First-principles data

formula; space group; system; functional; result
Ba2LaNbO6(010) surface; C2/m, no. 12; thickness t = 12.3 Å; SevenNet-l3i5 (machine-learned potential); specific surface energy 0.87 J/m2
cuprite (Cu2O); -; Ni on the Cu site, 1 out of 16; DFT (PBEsol); calculated energy separation between the highest filled and lowest empty states 0.000 eV
WMo2C3(010) surface; Cm, no. 8; thickness t = 4.3 Å; DFT (PBEsol); workfunction 4.44 eV
ordered Ga0.2Al0.8Sb; Imm2, no. 44; -; PET-MAD-S 1.6 (machine-learned potential); E_form -0.26 eV per atom